Simulation summary

Q: What does DFT-r2SCAN give for a Zn atom (bonded to 5 O; 3.78 Å from the defect) at interstitial H (charge -1; as a hydroxyl; nearest metals Ga at 2.5 Å, In at 2.6 Å, In at 2.8 Å, In at 2.8 Å and In at 3.1 Å) in a-InGaZnO4 (low density, 5.24 g/cc) (remark: not checked against measurements; a learned potential made the glass; metals trap two of the electrons, and in HSE06 such forms are almost never as stable as charge +1; without the cell's charged background, about 0.2 eV higher per unit of positive charge; with the core hole its sign may differ)?
A: The initial-state Zn 1s binding-energy shift (relative to its element's mean in the defect-free film) is 0.15 eV and the initial-state Zn 1s binding-energy shift (relative to the same atom without the defect) is -0.07 eV.